According to r²SCAN ΔSCF on r²SCAN+rVV10 geometries, a C atom (bonded to 3 H and C; one of 2 alike) of intact adsorbed tricarbonyl(2,3-dimethylbutadiene)ruthenium on Ru(0001), with a quarter layer of O in hcp hollows (2×2) (coverage 0.99 per nm²) (remark: not checked against measurements; at best metastable, as a reacted form is lower) has an initial-state part of the C 1s shift (relative to C bonded to 3 H and C in gaseous Ru(dmbd)(CO)3, after adding the adsorbate-free surface's work function) of 0.63 eV.
According to r²SCAN, t-phase Hf<sub>0.5</sub>Zr<sub>0.5</sub>O<sub>2</sub> (P42/nmc) with 3.12% Ca (cation-site basis) and 1.56% compensating O vacancies (O-site basis) (epitaxial constraint: polar phase (111), biaxial strain +1%, orientation of lowest energy for this phase, 1 SQS, Zr<sub>16</sub>Hf<sub>15</sub>CaO<sub>63</sub>) (remark: not checked against measurements; the tetragonal cell is distorted, and is tetragonal only on average) has a mean optical permittivity of 4.82.
According to r²SCAN+rVV10, isolated Hf atom on a suspended pristine 1H-MoS<sub>2</sub> monolayer (adsorption site, 81-atom periodic sheet) has a highest filled level relative to the vacuum (on the atom's side) of -4.42 eV and a lowest empty level relative to the vacuum (on the atom's side) of -4.08 eV.
According to HSE06 on r²SCAN+rVV10 geometries, ZrO<sub>2</sub>:(Y,Nb) in the polar Pca2₁ phase, on 12.5% and 12.5% of cation sites respectively (unstressed, a single quasi-random Zr<sub>24</sub>Y<sub>4</sub>Nb<sub>4</sub>O<sub>64</sub> supercell, uniform P reversal in which polar and spacer layers trade places) (remark: not checked against measurements) has a switching barrier of 19.7 meV per formula unit.
At the harmonic transition-state theory on rev-vdW-DF2 level, cyclo[C(CHCH<sub>3</sub>)CHCHCHCH]* + O* → cyclo[C(CHCH<sub>2</sub>)CHCHCHCH]* + OH* on Ir(211) (remark: this method missed its lab check on barriers) shows a log10 of the forward rate constant in s⁻¹ (200 °C, per site at unit coverages) of 0.2, a log10 of the forward rate constant in s⁻¹ (300 °C, per site at unit coverages) of 2.4, a log10 of the forward rate constant in s⁻¹ (400 °C, per site at unit coverages) of 4.0 and a log10 of the backward rate constant in s⁻¹ (300 °C, per site at unit coverages) of 0.2.
At the rev-vdW-DF2//r²SCAN+rVV10 level, the reaction [CH3O3S]* + Ru(EtCp)2 → EtCp* + [CH3O3S]Ru(EtCp) (Ru(EtCp)2 = bis(ethylcyclopentadienyl)ruthenium) at a full inhibitor layer of methanesulfonic acid (bound by MeSO3H + OH* → CH3SO3* + H2O; 3.4 per nm²) on a-SiO<sub>2</sub> with an OH site density of 4.1 sites/nm² (simulation cell cross-section 1.45 nm²) (remark: not checked against measurements; from a constrained structure, not a true saddle; one patch of a glass that a learned potential made; the constraint may raise the top; the slab has a lower form) shows a transition-state energy (relative to the separated reactants) of 2.94 eV and an activation barrier (from the adsorbed state) of 3.63 eV.
At the HSE06 on r²SCAN geometries level, an In atom (bonded to 6 O at 2.10 to 2.37 Å) in a-InGaZnO<sub>4</sub> (cooling rate 3 K/ps) (quenched structure 3, no defects) (remark: such values missed their lab check, which had only other elements; a learned potential made the glass) shows a quadrupole coupling C_Q of ¹¹⁵In of 183 MHz.
At the r²SCAN level, a Zn atom (bonded to 4 O; 2.69 Å from the defect) at interstitial H (charge -1; as a hydroxyl; nearest metals In at 2.5 Å, Zn at 2.5 Å, In at 2.6 Å, In at 2.6 Å and Zn at 2.7 Å) in amorphous In-Ga-Zn oxide (In:Ga:Zn = 2:1:1) (remark: such values missed their lab check; a learned potential made the glass; metals trap two of the electrons, and in HSE06 such forms are almost never as stable as charge +1) shows a quadrupole coupling C_Q of ⁶⁷Zn of 33.5 MHz and a field-gradient asymmetry η of 0.24.
At the r²SCAN+rVV10 on rescaled PBEsol geometries level, the A-type step on the (111) surface of cobalt disilicide (structure: fluorite (C1), reconstruction: none, terrace termination: full Si-Co-Si layer, step height: one layer, vicinal surface: (112), terrace width: 8.7 Å, edge termination: third lowest in PBEsol energy at mid-range μ, least coordinated atom: Co (CN 4), Si deficiency relative to bulk and terraces: 1 per period) (remark: such dipoles came out smaller than the few measured ones) shows a step dipole moment per period (positive if it lowers the work function) of 0.687 D.
According to r²SCAN, Mo (bcc) sigma-5 (310)[001] symmetric tilt boundary containing Pt (substitutional at the most compressed Mo site, one solute per 0.78 nm²) (remark: this method missed its lab check) has a segregation energy from a substitutional site in bulk Mo (negative if bound) of -0.04 eV.
At the HISS + one-dimensional multiphonon theory with HSE06 coupling level, substitutional Y on the La site in A-type lanthanum oxide (total spin moment of 0 μB in the 0 charge state and 1 μB in the -1 charge state) (remark: from an extrapolated curve; such values missed their lab check badly, and real capture can be far faster) shows a direct multiphonon capture cross-section at 300 K (electron capture at charge 0) of 4.3e-17 cm².
At the PBE0-D3(BJ)//ωB97X-D3(BJ) level, the gas-phase DI process e⁻ + Hf(NH<sub>2</sub>)<sub>3</sub> → 2e⁻ + Hf(NH<sub>2</sub>)<sub>2</sub>⁺ + NH<sub>2</sub> (remark: not checked against measurements) shows a thermochemical threshold energy at 0 K of 10.49 eV.
According to r²SCAN+rVV10, the reaction GaCH3(g) + H* → GaH(CH3)* (insertion in a surface bond) at a surface Si atom on H-covered Si(001)-2×1 (2.36 nm² cell) (remark: so low a frequency is only rough) has a lower bound on the transition state's imaginary frequency of 139 cm-1.
At the r²SCAN ΔSCF on r²SCAN+rVV10 geometries level, a surface Ni atom (bonded to 6 Al and 4 Ni, and to C of the adsorbate; level with the adsorbate-free surface's top heavy atom) beside intact adsorbed hexafluoroacetylacetone (enol) on clean (110) surface of NiAl (surface concentration Γ = 1.08 nm⁻²) (remark: its lab check passed, but had no case like this) shows a core-level Ni 2p3/2 binding energy (from the Fermi level, calibrated to one measured line) of 852.94 eV, a core-level Ni 2p3/2 binding-energy shift (relative to the substrate's own line) of 0.07 eV, an initial-state part of the Ni 2p3/2 shift (relative to the substrate's own line) of 0.16 eV and a final-state (screening) part of the Ni 2p3/2 shift (relative to the substrate's own line) of -0.09 eV.
At the CCSD(T)//ωB97X-D3(BJ) level, the gas-phase ion-pair formation e⁻ + SnMeCl3 → SnCl3⁻ + CH3⁺ + e⁻ (remark: not checked against measurements) shows a thermochemical threshold energy at 0 K of 8.64 eV.
According to PBEsol on r²SCAN+rVV10 geometries, TiO<sub>2</sub> (anatase) ((100) film at +3% biaxial strain, space group Imma, the ideal anatase cell's axes) (remark: this method missed its lab check) has an optical permittivity along a of 7.13, an optical permittivity along b of 6.48 and an optical permittivity along c of 6.21.
According to LAK on r²SCAN geometries, a Zn atom (bonded to 4 O; to 5 O without the defect; 2.32 Å from the defect) at an O vacancy (charge +2; the missing O was bonded to 1 In and 3 Zn; nearest metals In at 2.1 Å, Zn at 2.3 Å, Zn at 2.5 Å, Zn at 2.8 Å and Ga at 3.4 Å) in a-InGaZnO (In:Ga:Zn = 1:1:2) (remark: such values missed their lab check; a learned potential made the glass) has a quadrupole coupling C_Q of ⁶⁷Zn of 24.2 MHz.
According to rev-vdW-DF2, the band of the bend of NH bonded to two Si (2 modes per cell) at the reacting site after the step N-H* + SiH3(NiPr2) → N-SiH3* + HNiPr2 on (0001) face of beta-Si<sub>3</sub>N<sub>4</sub> carrying 6.0 NH<sub>2</sub> sites and 6.0 NH sites per nm² (supercell cross-section 1.5 nm²) (remark: such values missed their lab check in r2SCAN+rVV10; the product may have lower forms) has a harmonic wavenumber (intensity-weighted mean) of 1167 cm-1.
According to HSE, a vacancy of In in zinc-blende InP (space group F-43m) (net spin 1 μB at charge -2 and 0 μB at charge -3) (remark: the carrier changes its orbital on the way; such barriers missed their lab check, and real ones can be far lower) has a classical capture barrier from the configuration-coordinate curves (electron capture at charge -2) of 0.00 eV, a Marcus capture barrier (electron capture at charge -2) of 0.00 eV and a Marcus capture barrier (hole capture at charge -3) of 0.24 eV.
According to LAK + Boltzmann transport with a constant relaxation time, LuAgSn (space group P-62m) (r²SCAN geometry) (remark: the same calculation in r2SCAN missed its lab check on Hall coefficients for a constant mean free path; so anisotropic that a polycrystal's value can lie far from the mean) has an ordinary weak-field Hall coefficient at 295 K (negative if electron-like) (field along a) of -21.3 ×10⁻¹⁰ m³/C, an ordinary weak-field Hall coefficient at 295 K (negative if electron-like) (field along c) of 77.5 ×10⁻¹⁰ m³/C and an ordinary weak-field Hall coefficient at 295 K (negative if electron-like) (averaged over directions) of 11.7 ×10⁻¹⁰ m³/C.
At the r²SCAN with half a core hole level, an O atom (neighbours In at 2.13 Å (which has 6 O), In at 2.15 Å (6 O), In at 2.16 Å (6 O), Zn at 2.28 Å (3 O); 3.62 Å from the defect) at an O vacancy (charge 0; the missing O was bonded to 1 In and 3 Zn; nearest metals Zn at 1.7 Å, Zn at 1.9 Å, In at 2.2 Å, Zn at 2.4 Å and Zn at 3.1 Å) in amorphous indium-zinc oxide (1:3 In:Zn) (remark: such values missed their lab check; a learned potential made the glass; it may ionize in a larger cell) shows a shift of the onset of the O K-edge absorption (relative to the same atom without the defect) of -0.53 eV and a shift of the centroid of the O K-edge absorption (relative to the same atom without the defect) of -0.22 eV.
At the RPBE level, diffusion of the Si self-interstitial along the coincidence interface of C54 TiSi2(001) with Ru(0001) (matched at 1:3 surface cells, rotated by 29.9°, Ru strained by 2% and 1.4%, with a the shortest axis and c the longest) (remark: the same calculation in r2SCAN missed its lab check; an idealized interface) shows a segregation energy from the same defect in bulk TiSi2 (negative if bound) of -0.37 eV.
According to HSE06 on r²SCAN+rVV10 geometries, a vacuum-separated Hf<sub>0.5</sub>Zr<sub>0.5</sub>O<sub>2</sub> (001) slab containing 2 cation planes and constructed from the tetragonal structure (space group P42/nmc) (Miller indices refer to a 3.6 × 3.6 × 5.2 Å cell, alternating Hf and Zr planes, clean surfaces, symmetry-constrained) (remark: not checked against measurements; keeps its phase only while its symmetry is held; the k-mesh can miss a band edge) has an electron affinity (from the bulk band edge, mean of both faces) of 2.27 eV.
According to PBE0-D3(BJ)//ωB97X-D3(BJ), the gas-phase ion-pair formation e⁻ + ZrCl4(NHMe2) → ZrCl4⁻ + HNMe2⁺ + e⁻ (remark: not checked against measurements) has a thermochemical threshold energy at 0 K of 7.52 eV.